compound & space group & method & shear modulus μ [GPa] & E [GPa] \\
\hline
ZnTi$_{4}$N$_{3}$ & P6$_{3}$/mmc, #194 & DFT-r2SCAN & 124.9 & 310 \\
Pd$_{3}$CdH & Pm$\bar{3}$m, #221 & DFT-r2SCAN & 38 & 107 \\
CoTaTe$_{5}$ & Cmcm, #63 & r2SCAN+rVV10 & 22 & 57 \\
Li2PbGeS4 & I-42m & DFT-r2SCAN & 20 & 51 \\
Cu(BrO$_{3}$)$_{2}$ & P2$_{1}$, #4 & r2SCAN+U & 17 & 42 \\
V$_{8}$O$_{15}$ & P$\bar{1}$, #2 & r2SCAN+U & 102 & 263 \\
Ga$_{4}$BiSb$_{3}$ & P$\bar{4}$3m, #215 & r2SCAN+rVV10 & 32 & 80 \\
L10 CrPt & P4/mmm, #123 & DFT-r2SCAN & 130 & 319 \\
Er3Au3Sb4 & I-43d & r2SCAN+rVV10 & 47 & 120 \\
Y2IrGa3 & Cm & DFT-r2SCAN & 46 & 119 \\
Nd$_{3}$FeO$_{6}$ & Cmc2$_{1}$, #36 & r2SCAN+U & 55 & 146 \\
BaAg$_{2}$GeTe$_{4}$ & I222, #23 & r2SCAN+rVV10 & 13 & 33 \\